Simulation summary

We ran r2SCAN+SOC on the (100) surface of Cu3In [I4/mmm] (5.7 Å film) and found that its WF is 4.4 eV.
We ran HSE06 hybrid DFT on a (101) slab of CaV2Ga4 [I4/mmm, No. 139] (film 4.0 angstroms in thickness) and found that its WF is 4.5 eV.
When a (100) slab of Co2WSi2 [I4/mmm, No. 139] (film 3.5 angstroms in thickness) is calculated with PBEsol+SOC (remark: doubtful), the WF is 4.8 eV.
We ran HSE06 hybrid DFT on a (101)-oriented film of Pt4AgCu5 (~8 Å slab cut parallel to {501} of the tetragonal parent structure, with Ni occupying the outermost Cu sites) (remark: doubtful) and found that its WF is 4.7 eV.